Simulation summary

According to r2SCAN, interstitial Pd diffusion in cubic yttrium sesquioxide (path: the lowest for long-range travel, charge +2) (remark: a change of spin could lower the barrier; the supercell may bias an open shell's anisotropy; not checked against measurements) has a biaxial strain sensitivity of the activation energy for migration, (001) plane, tension positive, signed minimum over orientations of -74 meV/%, a highest slope of migration energy vs. tensile biaxial strain in the (001) plane among hop orientations of 10 meV/%, a min. dE_m/dε over orientations (uniaxial stress ∥ [110], tensile ε > 0) of -79 meV/% and a largest (most positive) strain coefficient of the migration energy among orientations, under uniaxial tension along [110] of 52 meV/%.